{"formula": "bare monoclinic HfO2(001)", "case": "ordered monolayer of the thiol C6H6S (R-SH → RS* + H*, R = phenyl, H* on a surface anion), 2.53 molecules per nm², 2 per cell", "xc": "rev-vdW-DF2", "remark": "includes a rearrangement of the surface", "mean number of bonds to the surface [per molecule]": 1.5, "mean bond length from the molecule's S to the surface's Hf [Å]": 2.70}
{"formula": "bare Ru(0001) surface", "case": "ordered monolayer of the thiol C7H8S (R-SH → RS* + ½ H2, R = benzyl), coverage 4.54 molecules nm⁻², 2 per surface cell", "xc": "rev-vdW-DF2", "mean number of bonds to the surface [per molecule]": 3, "mean bond length from the molecule's S to the surface's Ru [Å]": 2.45}
{"formula": "pristine m-ZrO2(-111)", "case": "ordered monolayer of the thiol C12H10S (R-SH → RS* + H*, R = biphenyl-4-yl, H* on a surface anion), coverage 2.25 molecules nm⁻², 1 per surface cell", "xc": "rev-vdW-DF2", "mean number of bonds to the surface [per molecule]": 2, "mean bond length from the molecule's S to the surface's Zr [Å]": 2.78}
{"formula": "bare Cu(111) surface", "case": "ordered monolayer of the carboxylic acid C7H6O2 (R-COOH → RCOO* + ½ H2, R = phenyl), coverage 4.55 molecules nm⁻², 2 per surface cell", "xc": "rev-vdW-DF2", "mean number of bonds to the surface [per molecule]": 2, "mean bond length from the molecule's O to the surface's Cu [Å]": 1.99}
{"formula": "H–Si(111) (one H on each surface Si)", "case": "ordered monolayer of the alkene C8H8 (Si-H* + R-CH=CH2 → Si-CH2CH2R*, R = phenyl), coverage 5.21 molecules nm⁻², 2 per surface cell", "xc": "rev-vdW-DF2", "mean number of bonds to the surface [per molecule]": 1, "mean bond length from the molecule's C to the surface's Si [Å]": 1.92}
{"formula": "clean α-Al2O3(0001) surface", "case": "ordered monolayer of the carboxylic acid C13H10O2 (R-COOH → RCOO* + H*, R = biphenyl-4-yl, H* on a surface anion), coverage 3.41 molecules nm⁻², 2 per surface cell", "xc": "rev-vdW-DF2", "mean number of bonds to the surface [per molecule]": 1.5, "mean bond length from the molecule's O to the surface's Al [Å]": 1.84}
{"formula": "bare W(110)", "case": "ordered monolayer of the carboxylic acid C13H10O2 (R-COOH → RCOO* + ½ H2, R = biphenyl-4-yl), 4.04 molecules per nm², 2 per cell", "xc": "rev-vdW-DF2", "mean number of bonds to the surface [per molecule]": 2, "mean bond length from the molecule's O to the surface's W [Å]": 2.08}
{"formula": "α-cristobalite SiO2(101) (4.9 single silanols/nm²)", "case": "ordered monolayer of the silanetriol C2H8O3Si (O-H* + R-Si(OH)3 → O-Si(OH)2R* + H2O, R = ethyl), coverage 2.45 molecules nm⁻², 1 per surface cell", "xc": "rev-vdW-DF2", "remark": "the silanes aren't cross-linked", "mean number of bonds to the surface [per molecule]": 1, "bond length from the molecule's Si to the surface's O [Å]": 1.65}